NiKRb2F6 [Fm-3m], Cs_{Rb}, 1 in 8 | r2SCAN | density of electronic states g(E) within roughly 0.4 eV on either side of the Fermi level: 0.277 states/eV per atom | near-E_F spin polarization: 99.90 % | net μ_spin per cell: 4 Bohr magnetons | maximum local spin moment: 0.947 Bohr magnetons
IrV3Zr2 [P6_3/mmc], (10-10) slab, 8.9 Å film | r²SCAN+SOC (remark: doubtful: it includes the strain energy of another functional's geometry) | surface energy γ: 2.46 J m⁻²
TlIO3 [R3m] | HSE06 | computed largest energy gap near the Fermi level: 3.795 eV | computed gap between the highest occupied and lowest unoccupied levels: 3.795 eV
Sr2LaF8 [Immm], (001) surface, 6.1 Å film | HSE06 | computed band gap: 0.00 eV
Ga5Sr [P6/mmm], (11-20) slab, 11.4 Å film | r²SCAN+SOC | workfunction: 3.37 eV
VRbBr3 [P6_3/mmc], (10-10) slab, 19.0 Å film | PBEsol | VBM depth below vacuum: 2.62 eV
Mn2Au3Al [P4mm], Pt substituting for Au (next to 4 Al, 1 Au and 5 Mn), 1 in 12 | r²SCAN+rVV10 (remark: doubtful: it includes the strain energy of another functional's geometry) | energy of substitution: -1.13 eV
PdPt2Te6, (11-20)-oriented film, about 10 Å thick ({10-10} on the underlying hexagonal axes) | v2-sregTM (remark: doubtful) | density of electronic states g(E) within roughly 0.2 eV on either side of the Fermi level: 0.340 states/eV per atom
Rb2LiInF6 [Fm-3m], K substituting for Rb, 1 in 8 | PET-OMat-S (machine-learned potential) | energy of substitution: -0.05 eV
Zr4Ru7Ge6 [Im-3m] | HSE06 | density of electronic states g(E) within roughly 0.4 eV on either side of the Fermi level: 0.218 states/eV per atom
LaAuO3 [P21/m], neutral La-on-Au antisite, 30-atom cell | PBEsol | computed largest energy gap near the Fermi level: 1.809 eV | computed gap between the highest occupied and lowest unoccupied levels: 1.809 eV
Cr3Co [Cmcm], (001) surface, 4.0 Å film | PBEsol+DMFT | maximum PM-phase persistent d-shell moment: 0.979 Bohr magnetons | largest instantaneous d-electron local moment: 2.364 Bohr magnetons | mass enhancement m*/m: 1.932